Compound, Space group, Theory, Electron effective mass [mₑ]
monoclinic MgPbSSe, "P2/m, no. 10", HLE17, 0.37